Computed values

Formula & Space group & Case & Functional & Theoretical electronic band gap [eV] \\
\hline
Cu₄PdPt₅ (110) surface & P4/mmm & 3.9 Å film & DFT-HSE06 & 0.00 \\